First-principles data

SiO2/Si(001) stack (structure 2), O vacancy (charge 0; 2.5 Å into the amorphous SiO2 from the interface; nearest its centre are Si at 1.2 Å, Si at 1.3 Å and O at 2.3 Å) in a stack | PBEsol on HSE06 geometries (remark: atoms' shifts narrowly missed their lab check; one small model of the interface) | O 1s ΔBE due to the defect (initial state, single atom, r = 3.5 Å from the defect centre): -0.03 eV | Si 2p ΔBE due to the defect (initial state, single atom, r = 3.6 Å from the defect centre): 0.07 eV | mean initial-state O 1s core-level shift (CLS) in binding energy due to the defect for 2 atoms at 3.6 Å from its centre: -0.06 eV | defect-induced Si 2p XPS binding energy shift in the initial-state approximation for the one atom of the lower-valued of 2 types located 3.7 Å from the center of the defect: 0.00 eV | initial-state Si 2p core-level shift (CLS) in binding energy due to the defect for a single atom at 3.7 Å from its centre (higher in value of 2 inequivalent sites there): 0.09 eV | mean initial-state Si 2p core-level shift (CLS) in binding energy due to the defect for 2 atoms at 4.0 Å from its centre: 0.07 eV
metal-insulator-metal stack of monoclinic (010) HfO2 with (001) TiN electrodes and an additional oxygen dose of 3.7 × 10¹⁴ atoms/cm², Al on Hf's site (3.3 Å into the monoclinic HfO2(010) from the electrode's outer plane; nearest its centre are Al at 0.0 Å, O at 1.8 Å and O at 1.8 Å) in a stack | PBEsol on r²SCAN geometries (remark: atoms' shifts narrowly missed their lab check; one small model of the interface) | defect-induced O 1s XPS binding energy shift in the initial-state approximation for the one atom of the lower-valued of 2 types located 1.8 Å from the center of the defect: -0.26 eV | initial-state O 1s core-level shift (CLS) in binding energy due to the defect for a single atom at 1.8 Å from its centre (higher in value of 2 inequivalent sites there): -0.18 eV | defect-induced O 1s XPS binding energy shift in the initial-state approximation for the one atom of the lower-valued of 2 types located 1.9 Å from the center of the defect: -0.09 eV | initial-state O 1s core-level shift (CLS) in binding energy due to the defect for a single atom at 1.9 Å from its centre (higher in value of 2 inequivalent sites there): 0.10 eV | O 1s ΔBE due to the defect (initial state, single atom, r = 2.0 Å from the defect centre): 0.03 eV | O 1s ΔBE due to the defect (initial state, single atom, r = 2.9 Å from the defect centre): -0.40 eV